Crystal, Symmetry, Case, Theory, Emission FWHM at 300 K for hole capture in charge state 0 [eV]
tetragonal cadmium silicon phosphide (CdSiP2), "I-42d, no. 122", P on the Cd site, HSE06 hybrid DFT, 0.39